Simulation summary

At the r2SCAN+rVV10 level, the reaction O-H* + MoCp2H2 → O-MoH2(C5H5)* + CpH (MoCp2H2 = bis(cyclopentadienyl)dihydridomolybdenum) at a full inhibitor layer of bis(dimethylamino)dimethylsilane (bound by SiMe2(NMe2)2 + H* → SiC4H12N* + C2H7N; 1.8 per nm²), less one molecule per cell, on OH-terminated amorphous Al₂O₃ (7.2 OH nm⁻²) (1.11 nm² cell) (remark: not checked against measurements; one patch of a glass that a learned potential made; the slab has a lower form) shows a ΔE_TS (vs. separated reactants) of 0.89 eV, a surface reaction barrier starting from the adsorbed state of 2.01 eV, an inhibitor-induced shift in transition-state energy (inhibited minus uninhibited surface, each at its best site) of 0.28 eV, a ΔE_r for forming the adsorbed products from the non-interacting reactants of 0.32 eV and a reaction energy from the separated reactants to the separated products of 0.82 eV.

According to r2SCAN+rVV10, the reaction N-H* + MoO2Cl2 → N-MoO2Cl* + HCl at a full inhibitor layer of 1,2-ethanedithiol (bound by ethanedithiol + NH2* → C2H5S2* + NH3; 3.4 per nm²), less one molecule per cell, on amorphous Si3N4 with 4.3 NH2 and 4.3 NH per nm² (1.16 nm² cell) (remark: not checked against measurements; an unconfirmed saddle; its edge-sharing tetrahedra may be unusually reactive; one patch of a glass that a learned potential made; the reference layer relaxed to a lower form; the slab has a lower form) has a ΔE_TS (vs. separated reactants) of 0.15 eV and a surface reaction barrier starting from the adsorbed state of 0.98 eV.

At the optB88-vdW//r2SCAN+rVV10 level, the reaction [CHO2]* + Mo(CO)6 → [CHO2]Mo(CO)5* + CO at a full inhibitor layer of HCOOH (bound by HCOOH + OH* → CHO2* + H2O; 4.1 per nm²), less one molecule per cell, on OH-terminated amorphous SiO₂ (4.1 OH nm⁻²) (1.45 nm² cell) (remark: not checked against measurements; from a constrained structure, not a true saddle; one patch of a glass that a learned potential made; the slab has a lower form) shows a ΔE_TS (vs. separated reactants) of 0.47 eV and a surface reaction barrier starting from the adsorbed state of 1.51 eV.

At the optB88-vdW//r2SCAN+rVV10 level, the reaction Ru(EtCp)2 → C14H17Ru* + H* (by C-H scission; Ru(EtCp)2 = bis(ethylcyclopentadienyl)ruthenium) at a full inhibitor layer of butanethiol (bound by BuSH → C4H9* + S* + ½ H2; 2.7 per nm²) on bare W(110) (1.48 nm² cell) (remark: not checked against measurements; an unconfirmed saddle; the inhibitors move aside, over an unknown barrier) shows a ΔE_TS (vs. separated reactants) of 0.45 eV, a surface reaction barrier starting from the adsorbed state of 1.57 eV and an inhibitor-induced shift in transition-state energy (inhibited minus uninhibited surface, each at its best site) of 3.57 eV.